Task: estimate the r²SCAN on HSE06 geometries result for the H–Cl complex (H<sub>i</sub>–Cl<sub>O</sub>) in baddeleyite (ZrO<sub>2</sub>) (charge -1, spin 1/2, on the O site with 3 Zr at a mean 2.09 Å, about C1 symmetry, nucleus: Zr with 7 O at 2.05 to 2.34 Å and 1 Cl at 3.28 Å, 4.02 Å from the atom with the most spin) (remark: hardly checked against measurements for such a metal; the orbital term is left out, and may be large; the isotropic part lacks core polarization; in a test radical the isotropic part was over 25% off the all-electron value).
Answer: anisotropic component (A∥ − A<sub>iso</sub>)/2 of the ⁹¹Zr hyperfine tensor 1.05 MHz